{"formula": "Nb6Zr2C3N5", "sg": "P3m1", "case": "(0001)-plane biaxial strain: +3%", "xc": "PBE", "density of states within about 0.4 eV of the Fermi level [states/eV per atom]": 0.552, "mean in-plane stress, positive in tension [GPa]": 10.27}
{"formula": "Cr2Mo2CN3", "sg": "P-3m1", "xc": "PBE", "density of states within about 0.4 eV of the Fermi level [states/eV per atom]": 0.517}
{"formula": "CrSe2", "sg": "Fd-3m", "xc": "r2SCAN+rVV10", "density of states within about 0.4 eV of the Fermi level [states/eV per atom]": 0.545, "spin polarisation near the Fermi level [%]": 52.13, "largest spin moment on one atom [μB]": 2.882, "energy relative to the octahedral (1T) structure [meV/atom]": 27.69}
{"formula": "PdCo2VSi2", "sg": "P2_1/m", "xc": "PBE", "density of states within about 0.4 eV of the Fermi level [states/eV per atom]": 0.860}
{"formula": "Rh3Ir3HfAs4", "sg": "Amm2", "xc": "PBE", "density of states within about 0.4 eV of the Fermi level [states/eV per atom]": 0.510}
{"formula": "Ge2Sc2Te5", "sg": "P-3m1", "case": "P-3m1 ordered phase, 0% dissimilar pairs", "xc": "optB88-vdW", "density of states within about 0.4 eV of the Fermi level [states/eV per atom]": 0.525}
{"formula": "La-123 (Cu3LaBa2O7)", "case": "(001)-plane biaxial strain: +0.8%", "xc": "PBEsol", "remark": "doubtful", "density of states within about 0.4 eV of the Fermi level [states/eV per atom]": 0.370}
{"formula": "WGeSi", "sg": "Amm2", "case": "+2% uniaxial strain along [010]", "xc": "r2SCAN", "remark": "doubtful", "density of states within about 0.4 eV of the Fermi level [states/eV per atom]": 0.142}